3C-SiC [F-43m] by PET-OMat-S (machine-learned potential) → E − E(R3m) -4.63 meV atom⁻¹